Simulation summary

formula, space group, case, theory, electronic density of states near the Fermi level (within about 0.4 eV) [states/eV per atom]
TiIrRh, P2/m, 1 + 1 superlattice, vdW-DF2, 0.716